Calculations on interstitial hydrogen near the SiO<sub>2</sub>/Si(110) heterointerface (0.2 Å into the Si from interface 1, bonded to 1 Si at charge +1, bonded to 1 Si at charge -1) with DFT-HSE06 (remark: one site in one model; this method missed its lab check) yield an isotropic Si-29 hyperfine coupling of the atom with the most spin (charge state 0) of -352.0 MHz.